[r²SCAN] TiAlN2 [I41/amd], Cl hopping between interstitial positions, at rest Cl takes a site of N and pushes that atom out, at the highest saddle for diffusion in three dimensions, Cl next to 2 Al and 2 Ti and 4 N, host N displaced off the lattice sites: minimum Cl-Al distance = 2.02 Å, minimum Cl-Ti distance = 2.16 Å, minimum Cl-N distance = 2.19 Å, Cl distance to the closest unrelaxed Al site (occupied sites only) = 1.35 Å, off-centre distance of Cl from the nearest N vacancy site = 1.4 Å, Cl jump distance = 1.65 Å